Computed values

formula  space group  case  functional  remark  result
CdMgS2  P3m1  neutral Mg-site vacancy (V_Mg) (site 1 of 3), 48-atom cell  HSE06  -  calculated largest spacing between adjacent energy levels near the Fermi level 1.826 eV; calculated HOMO-LUMO gap 0.707 eV; total magnetization of the cell 2 Bohr magnetons; highest spin magnetic moment among all atomic sites 0.393 Bohr magnetons
AuRhMg2  Fm-3m  neutral Rh-on-Au antisite defect (Rh_Au), 32-atom cell, from the pure elements  PBEsol  -  ΔEf 0.02 eV
AlCoNbLi  F-43m  -  r2SCAN  -  bulk elastic modulus 155 GPa
TiPdNiGa  F-43m  (110) surface, 6.4 Å film  r2SCAN  -  surface formation energy 1.61 J/m2
CoCl3  -  neutral Cl vacancy in a sheet, 32-atom cell  N12-SX  doubtful: the run may have ended in a false, metastable or unconverged electronic or spin state  calculated largest spacing between adjacent energy levels near the Fermi level 2.851 eV; calculated HOMO-LUMO gap 2.851 eV; highest spin magnetic moment among all atomic sites 1.304 Bohr magnetons
KAt  Fm-3m  neutral H in an interstitial position (H_i), 32-atom cell  DD-RSH-CAM  -  calculated largest spacing between adjacent energy levels near the Fermi level 4.386 eV; calculated HOMO-LUMO gap 4.386 eV; total magnetization of the cell 1 Bohr magnetons
W2HfO8  P-3m1  2D form, 1 layer  rVV10  -  electron affinity χ 5.24 eV
Zn2BeS3  Imm2  (010)-oriented surface, 21.9 Å film  LDA  -  electron affinity χ 3.53 eV
VZrAt6  P-31m  neutral Zr-on-At antisite defect (Zr_At), 24-atom cell  CAM-B3LYP  -  highest spin magnetic moment among all atomic sites 2.682 Bohr magnetons
HfBi2FeO6  P21/c  (010)-oriented surface, 12.0 Å film  r2SCAN+rVV10  -  highest spin magnetic moment among all atomic sites 3.469 Bohr magnetons
Cu8Ir  I4/mmm  -  PET-OMAD-S (machine-learned potential)  -  bulk elastic modulus 169 GPa
Al3PdCo2Zr3  P31m  neutral Pd-on-Zr antisite defect (Pd_Zr), 27-atom cell, from the pure elements  HSE06  doubtful: it includes the strain energy of another functional's geometry  ΔEf 1.27 eV
Li2PbO3  C2/c  (010) surface, 9.3 Å film  HSE06  -  electron affinity χ 3.61 eV
Ni4Co4Fe  I4/mmm  (001)-oriented surface, 5.2 Å film  r2SCAN+rVV10  -  E_vac − EF 4.72 eV
Pt3Au2Cu2  P-1  -  PET-OMAD-S (machine-learned potential)  -  cell volume per atom 14.6 Å3/atom
Ga3Au4Sb3  P3m1  Ag-on-Au substitution (Ag_Au) (site 3 of 4), 1 in 12  AM05  -  density of states N(E) averaged over approximately EF ± 0.4 eV 0.370 states/eV per atom